Computed values

Task: estimate the ωB97X-D3(BJ) result for an intermediate of the gas-phase reaction Si(OCH3)3(CH2CH2CH3) + cyclo[OSiH2OSiH2OSiH2] → Si(OCH3)2(CH2CH2CH3)(OSiH2OSiH2OSiH2OCH3) (singlet, with both the old and the new bonds; second reactant: a molecular model of a siloxane ring of three Si; surface modeled: silica).
Answer: silicon–oxygen distance of the longer bond formed during the reaction 1.98 angstrom and bond order from Mayer analysis of the longer Si–O bond formed on going from reactants to products 0.46

Q: What does r2SCAN give for an O<sub>2</sub> molecule at an interstitial site in amorphous InGaZnO with an In:Ga:Zn ratio of 10:1:1 (charge -2, as a peroxide ion, with O bonded to In at 2.11 Å, In at 2.47 Å, In at 2.48 Å, and O bonded to In at 2.11 Å, In at 2.52 Å, In at 2.55 Å) (remark: a learned potential made the glass)?
A: The bond length d(O-O) is 1.511 angstrom, the ω<sub>max</sub> of the defect (harmonic, host fixed) is 838 1/cm and the average partial charge of that oxygen from Bader analysis is -0.72 e.

Q: What does optB88-vdW//r2SCAN+rVV10 give for the reaction O-H* + HfCp2Cl2 → O-Hf(C5H5)Cl2* + CpH (HfCp2Cl2 = dichlorobis(cyclopentadienyl)hafnium) at a full inhibitor layer of aniline (bound by aniline + OH* → C6H6N* + H2O; 4.2 per nm²), less one molecule per cell, on OH-terminated amorphous HfO<sub>2</sub> (6.7 OH nm⁻²) (A = 1.19 nm² per cell) (remark: not checked against measurements; one patch of a glass that a learned potential made; other bonds change too)?
A: The reaction energy to the adsorbed products, relative to the separated reactants is -0.34 eV and the reaction energy to the fully separated products, referenced to the separated reactants is -0.05 eV.

Task: estimate the r2SCAN with a full core hole result for an O atom (neighbours Zn at 1.92 Å (which has 4 O), Ga at 1.94 Å (5 O), In at 2.19 Å (5 O), In at 2.35 Å (6 O); 3.21 Å from the defect) at an O vacancy (charge +2; the missing O was bonded to 1 Ga and 2 Zn; nearest metals Zn at 2.4 Å, Ga at 2.5 Å, Zn at 2.7 Å, Zn at 3.0 Å and Zn at 3.4 Å) in amorphous In-Ga-Zn oxide (In:Ga:Zn = 5:1:3) (1 eV broadening, energy scale calibrated to ZnO's measured peak) (remark: not checked against measurements; a learned potential made the glass; includes a lasting rearrangement of the glass).
Answer: O K-edge absorption intensity at the top of peak 1 of 3 (as a cross section) 1.00 Mb, O K-edge XAS peak cross-section (peak 2 of 3) 0.76 Mb and O K-edge XAS peak height (absolute cross section, 3rd of 3 peaks) 0.76 Mb

Q: What does r2SCAN-D4/SMD//B3LYP-D4 give for HF-mediated Ga–P bond scission in the GaP model cluster Ga(OH)<sub>2</sub>(H<sub>2</sub>O)-PH<sub>2</sub> in water (plus 3 explicit H2O, etchant conc. 1 M, route beginning with attachment of the incoming group to the metal) (remark: this method missed its lab check; includes the metal's uptake of water; the metal may hold too few waters)?
A: The ΔG of the reactant complex vs. separated reactants (25 °C) is -22.1 kJ mol⁻¹, the Gibbs energy of the first transition state relative to the separated reactants (Ga-F forms, Ga-O breaks and 3 H transfers, 25 °C) is 12.5 kJ/mol, the Gibbs free energy of the first intermediate (bond intact, new non-water ligand on the metal) relative to the separated reactants at 25 °C is -38.5 kJ mol⁻¹, the G(TS2) − G(separated reactants) for H transfer at 25 °C is 20.8 kJ mol⁻¹, the free energy of intermediate 2, with the bond unbroken and a new non-aqua ligand on the metal centre, relative to the isolated reactants at 25 °C is -21.7 kJ mol⁻¹ and the Gibbs free energy change from the separated reactants to the product complex at 25 °C is -35.0 kJ mol⁻¹.

Q: What does BEEF-vdW on rev-vdW-DF2 geometries give for an ordered monolayer of the alkene C4H8 (Si-H* + R-CH=CH2 → Si-CH2CH2R*, R = ethyl) on H-terminated Si(100)-(2×1) (one H per dimer atom) (coverage 3.38 molecules nm⁻², 2 per surface cell) (remark: this kind of calculation missed its lab check; such changes were mostly too negative)?
A: The WF shift vs. uncoated substrate (flat-band vacuum-level step) is -0.69 eV.

Q: What does RPBE//rev-vdW-DF2 give for an adlayer of SiH on Si/Ti-terminated C54-TiSi2(131) (axes a < b < c) (1.11 nm² cell) (remark: not checked against measurements; at best metastable in rev-vdW-DF2)?
A: The ΔE<sub>f</sub> per adsorbate at 10.9 nm^-2 vs. SiH<sub>4</sub>(g) and H<sub>2</sub>(g), mean is -0.14 eV.

Task: estimate the r2SCAN+rVV10 result for the band of the bend of OH bonded to Si (mixed with the Si-O stretch of OH bonded to Si; the higher in wavenumber of 2 such; 2 modes per cell) at the reacting site before the step O-H* + O-MoCl4* → (O)2MoCl3* + HCl (earlier: MoCl5 binds at O-H and loses Cl as HCl) on amorphous SiO2 with 4.1 OH per nm² (1.5 nm² cell) (remark: not checked against measurements; one small patch, and a learned potential made the glass).
Answer: I<sub>IR</sub> per cell (E ⊥ surface) 25 km/mol

Task: estimate the HSE06 on r2SCAN geometries result for an O atom (bonded to 1 In and 2 Ga at 1.78 to 2.11 Å) in non-crystalline In-Ga oxide of metal composition In:Ga = 1:1 (quenched sample no. 3, free of defects) (remark: such values missed their lab check; a learned potential made the glass).
Answer: ¹⁷O quadrupolar coupling constant C_Q 4.13 MHz

Q: What does r2SCAN+rVV10 give for an I atom (bonded to Hf; one of 3 alike) of intact adsorbed HfI4 on amorphous Al<sub>2</sub>O<sub>3</sub> with a surface OH density of 7.2 nm⁻² (surface coverage 0.90 nm⁻²) (remark: one small patch, and a learned potential made the glass; the surface is metastable, as it has a lower form; a bond of the surface opens)?
A: The internuclear distance of the iodine-hafnium bond is 2.80 angstrom and the height above the topmost non-hydrogen atom of the adsorbate-free surface is 2.9 angstrom.

Q: What does rev-vdW-DF2 give for the reaction Ti(CH3)(Cp)* → Ti(CH3)* + (Cp)* on Si-terminated TiSi(210) (axes b < c < a) (remark: this method puts whole depositions too far uphill)?
A: The energy change of the surface reaction, each species adsorbed on its own is 1.45 eV.

Q: What does ωB97M-V//ωB97X-D3(BJ) give for dissociative electron attachment to gas-phase IrCl4 yielding IrCl3⁻ + Cl (remark: not checked against measurements; a ground state's spin is unsure)?
A: The minimum energy thermochemically required for the reaction at 0 K is -1.47 eV.

Task: estimate the HSE06 on r2SCAN geometries result for an In atom (bonded to 5 O; 3.81 Å from the defect) at interstitial H (charge -1; as a hydroxyl; nearest metals Zn at 2.5 Å, Zn at 2.6 Å, In at 2.7 Å, In at 2.9 Å and Zn at 2.9 Å) in amorphous In-Ga-Zn-O (In:Ga:Zn = 2:1:3) (remark: such values missed their lab check, which had only other elements; a learned potential made the glass; it may ionize in a larger cell; metals trap two of the electrons, and in HSE06 such forms are almost never as stable as charge +1).
Answer: ¹¹⁵In quadrupole coupling C_Q (eQV_zz/h) 190 MHz

Task: estimate the PBE0-D3(BJ) result for the gas-phase reaction MoO2F2 + SiH4 → MoO2HF + SiH3F (remark: not checked against measurements).
Answer: enthalpy of activation at 298 K (one step, relative to separated reactants) 64.6 kJ mol⁻¹ and activation entropy at 298 K and 1 bar for a single step, relative to separated reactants -137 J/(mol K)

Task: estimate the optB86b-vdW result for few-layer WS<sub>2</sub> (N = 4) with AbA BaB AbA BaB stacking order (registry given bottom first, anions in caps) (remark: not checked against measurements).
Answer: Δz between the facing atomic planes of layers 1 and 2 (bottom layer = 1) 3.073 angstrom, Δz between the facing atomic planes of layers 2 and 3 (bottom layer = 1) 3.072 angstrom and Δz between the facing atomic planes of layers 3 and 4 (bottom layer = 1) 3.073 angstrom

Q: What does RPBE give for H on the N site in B1 ZrN (remark: not checked against measurements)?
A: The Ω<sub>rel</sub> is 0.0 Å^3, the slope of the defect formation energy versus biaxial strain in the (001) plane (tensile positive) is -1 meV/% and the slope of defect formation energy vs. axial tensile strain, uniaxial stress in the [100] direction is 0 meV/%.

Task: estimate the r2SCAN result for a Zn atom (bonded to 4 O; 2.77 Å from the defect) at interstitial H (charge -1; as H on metal; nearest metals Zn at 1.7 Å, Zn at 1.7 Å, Zn at 2.5 Å, Zn at 2.7 Å and Zn at 2.8 Å) in non-crystalline In-Zn oxide of metal composition In:Zn = 1:3 (remark: such values missed their lab check; a learned potential made the glass; usually not the lowest form at this charge).
Answer: ⁶⁷Zn C_Q 30.5 MHz and quadrupole asymmetry parameter η 0.75

Task: estimate the ωB97M-V/SMD//B3LYP-D4 result for Si nitride Si-N scission by H<sub>3</sub>PO<sub>4</sub> (Si(NH<sub>2</sub>)<sub>3</sub>-NH<sub>2</sub> cluster, aqueous phase) (explicit solvation by 3 further H2O, 1 mol dm⁻³ etchant, associative mechanism as an alternative to the lowest route found) (remark: this method missed its lab check; ωB97M-V's Si-N barriers are far below those from measured etch rates).
Answer: maximum Gibbs energy rise from the reactants or any minimum to a later transition state at 25 °C 43.2 kJ mol⁻¹

Q: What does RPBE//rev-vdW-DF2 give for the reaction Ru(Me-amd)2(CO)2* + O* → Ru(Me-amd)(CO)2* + CH3NC(CH3)(O)NCH3* on Ru(10-15) (Me-amd: N,N'-dimethylacetamidinate) (remark: this method puts whole depositions too far uphill)?
A: The energy change of the surface reaction, each species adsorbed on its own is 0.12 eV.

Q: What does transition-state theory on CCSD(T)//PBE0-D3(BJ) give for the gas-phase reaction NiBr2 + H2 → NiHBr + HBr (remark: not checked against measurements; the saddle lies below the separated products; the program warned about an electronic state; a large T1 diagnostic; oxidative addition wasn't searched)?
A: The common logarithm of the pseudo-unimolecular rate constant in s⁻¹ at 200 °C with the co-reactant at 100 Pa is -5.8, the common logarithm of the pseudo-unimolecular rate constant in s⁻¹ at 300 °C with the co-reactant at 100 Pa is -3.6 and the common logarithm of the pseudo-unimolecular rate constant in s⁻¹ at 400 °C with the co-reactant at 100 Pa is -2.1.

Task: estimate the r2SCAN with semicore states result for an In atom (bonded to 5 O at 2.06 to 2.19 Å) in amorphous In-Ga-Zn oxide (In:Ga:Zn = 1:3:6) (defect-free, quenched sample 4) (remark: such values missed their lab check, which had only other elements; a learned potential made the glass).
Answer: ¹¹⁵In quadrupole coupling C_Q (eQV_zz/h) 222 MHz

Task: estimate the LAK on r2SCAN geometries result for a Zn atom (bonded to 3 O; to 4 O without the defect; 2.37 Å from the defect) at an O vacancy holding one H (charge +1; as H on metal; the missing O was bonded to 1 In, 1 Ga and 1 Zn; nearest metals Ga at 1.8 Å, In at 2.1 Å, Zn at 2.4 Å, In at 3.2 Å and Zn at 3.3 Å) in amorphous In-Ga-Zn-O (In:Ga:Zn = 4:2:3) (remark: such values missed their lab check; a learned potential made the glass).
Answer: ⁶⁷Zn C_Q 54.1 MHz

Task: estimate the PBE0-D3(BJ)//ωB97X-D3(BJ) result for gaseous Mo(SiH3)F5 (name: pentafluoro(silyl)molybdenum) (remark: not checked against measurements).
Answer: vertical ionization potential 10.54 eV, adiabatic ionization potential with rearrangement of the cation 6.81 eV, vertical electron affinity (VEA) 2.79 eV, EA (adiabatic) 3.54 eV and anion vertical electron detachment energy (VEDE) 4.24 eV

Q: What does PW6B95-D3(BJ)//ωB97X-D3(BJ) give for the gas-phase reaction between MoF<sub>6</sub> and CH<sub>3</sub> yielding MoF<sub>5</sub> and CH<sub>3</sub>F by abstraction (remark: the same calculation in ωB97M-V missed its lab check on activation energies)?
A: The activation enthalpy at 298 K relative to the separated reactants on the doublet surface is -4.7 kJ mol⁻¹.